Simulation summary

* tetragonal Pd2Bi [#139]: r²SCAN with the RPA's correction mean formation energy of a set of vacancies (RPA-corrected) 1.20 eV
* hexagonal LaPd2Pt3 [#191]: r²SCAN with the RPA's correction mean formation energy of a set of vacancies (RPA-corrected) 1.78 eV
* β-MgPd3 [Pm-3m]: r²SCAN with the RPA's correction mean formation energy of a set of vacancies (RPA-corrected) 1.51 eV
* orthorhombic NiPdSi2 [#26]: r²SCAN with the RPA's correction mean formation energy of a set of vacancies (RPA-corrected) 1.19 eV